DFT results

According to r²SCAN, Hf3Pd5 (space group P4/mmm) has a lattice parameter along the a axis of 3.425 Å and a lattice constant c of 11.71 Å.